First-principles data

We ran r2SCAN on Ge1 Si1 Ti2 [No. 187] (under biaxial strain of -2.4% in the (0001) plane) (remark: doubtful) and found that its electronic DOS in a window of about ±0.2 eV centered on the Fermi energy is 0.368 states/eV per atom.